Computed values

With rev-vdW-DF2//r²SCAN+rVV10, we obtain for bis(tert-butylimido)bis(dimethylamido)molybdenum adsorbed on a full inhibitor layer of acetylacetone (enol) (bound by Hacac → C5H7O2* + ½ H2; 2.7 per nm²) on clean W(110) surface (slab cell with a surface area of 1.48 nm²) (remark: not checked against measurements) a molecular ΔE_ads (negative for binding) of -0.73 eV.